| compound | symmetry | case | method | remark | surface energy [J m-2] |
|---|---|---|---|---|---|
| Cu2Ta (11-20) | P6/mmm, No. 191 | film thickness 4.2 Å | r2SCAN+SOC | - | 2.19 |
| Nb8Au | I4/mmm | (100) surface, 19.3 Å film | PET-MAD-S 1.6 (machine-learned potential) | - | 2.85 |
| Rh5Pt3 | P4/mmm | (110) surface, 7.7 Å film | optB88-vdW | doubtful: it includes the strain energy of another functional's geometry | 2.44 |
| Bi2CuTi4 (101) | I4/mcm, No. 140 | film thickness 4.4 Å | DFT (LDA) | doubtful: it includes the strain energy of another functional's geometry | 1.51 |
| AlAuTi (100) | I4mm, No. 107 | film thickness 8.8 Å | AM05 | doubtful: it includes the strain energy of another functional's geometry | 2.03 |
| cotunnite lead(II) chloride (001) | Pnma, No. 62 | film thickness 10.0 Å | DFT-HSE06 | - | 0.26 |
| HgAg2GeSSe3 (010) | Cm, No. 8 | film thickness 8.3 Å | PET-MAD-S 1.6+D3(BJ) (machine-learned potential) | - | 0.43 |
| NiZrSi2 (100) | Cmcm, No. 63 | film thickness 9.2 Å | DFT-PBEsol | - | 1.98 |